DFT results

| formula | symmetry | case | theory | remark | result |
|---|---|---|---|---|---|
| tantalum mononitride (TaN) | P-6m2 | vacancy-mediated migration of Bi, on N's site, paired with a vacancy of N, rich limits set by the pure elements or spontaneous vacancies, ignoring other compounds | PBEsol on r2SCAN geometries | the same calculation in r2SCAN missed its lab check; a structure wasn't relaxed in its final electronic state; diffusion in real samples may be far faster | activation energy of diffusion with equilibrium vacancies (Ta-rich) 6.10 eV; activation energy of diffusion with equilibrium vacancies (N-rich) 8.77 eV |
| cobalt disilicide (CoSi2) | Fm-3m | vacancy-mediated migration of Ni, starting from Ni on Si's site and a vacancy of Si, whose lowest pair has Ni moved to Co's site, rich limits set by the pure elements or spontaneous vacancies, ignoring other compounds | optB86b-vdW on r2SCAN geometries | the same calculation in r2SCAN missed its lab check; an upper bound; a lower path may be missing; diffusion in real samples may be far faster | activation energy of diffusion with equilibrium vacancies (Co-rich) 3.00 eV; activation energy of diffusion with equilibrium vacancies (Si-rich) 3.68 eV |
| ruthenium aluminide (RuAl) | Pm-3m | vacancy-mediated migration of K, on Ru's site, paired with a vacancy of Ru, rich limits set by the pure elements or spontaneous vacancies, ignoring other compounds | r²SCAN | this method missed its lab check; may not be converged with the cell's size; an upper bound; diffusion in real samples may be far faster | activation energy of diffusion with equilibrium vacancies (Ru-rich) 3.55 eV; activation energy of diffusion with equilibrium vacancies (Al-rich) 2.13 eV |
| titanium disilicide (TiSi2) | Cmcm | vacancy-mediated migration of Ni, on Si's site, paired with a vacancy of Si, axes a < c < b, rich limits set by the pure elements or spontaneous vacancies, ignoring other compounds | PBEsol on r2SCAN geometries | the same calculation in r2SCAN missed its lab check; diffusion in real samples may be far faster | activation energy of diffusion with equilibrium vacancies (Ti-rich) 1.72 eV; activation energy of diffusion with equilibrium vacancies (Si-rich) 2.73 eV |
| titanium diboride (TiB2) | P6/mmm | vacancy-mediated migration of Cr, on Ti's site, paired with a vacancy of Ti, rich limits set by the pure elements or spontaneous vacancies, ignoring other compounds | r²SCAN | this method missed its lab check; may not be converged with the cell's size; diffusion in real samples may be far faster | activation energy of diffusion with equilibrium vacancies (Ti-rich) 10.62 eV; activation energy of diffusion with equilibrium vacancies (B-rich) 7.26 eV |
| AlSc | Pm-3m | vacancy-mediated migration of Mn, on Al's site, paired with a vacancy of Al, rich limits set by the pure elements or spontaneous vacancies, ignoring other compounds | optB86b-vdW on r2SCAN geometries | the same calculation in r2SCAN missed its lab check; the whole cell distorts, so it may depend on the cell's size; an upper bound; diffusion in real samples may be far faster | activation energy of diffusion with equilibrium vacancies (Sc-rich) 3.15 eV; activation energy of diffusion with equilibrium vacancies (Al-rich) 4.10 eV |
| ruthenium monosilicide (RuSi) | Pm-3m | vacancy-mediated migration of Ti, on Si's site, paired with a vacancy of Si, rich limits set by the pure elements or spontaneous vacancies, ignoring other compounds | RPBE on r2SCAN geometries | the same calculation in r2SCAN missed its lab check; diffusion in real samples may be far faster | activation energy of diffusion with equilibrium vacancies (Ru-rich) 3.45 eV; activation energy of diffusion with equilibrium vacancies (Si-rich) 3.92 eV |
| Ta2C | P-3m1 | Ti migration by the vacancy mechanism, on Ta's site, paired with a vacancy of Ta, rich limits set by the pure elements or spontaneous vacancies, ignoring other compounds | r²SCAN | this method missed its lab check; diffusion in real samples may be far faster | activation energy of diffusion with equilibrium vacancies (Ta-rich) 8.75 eV; activation energy of diffusion with equilibrium vacancies (C-rich) 7.65 eV |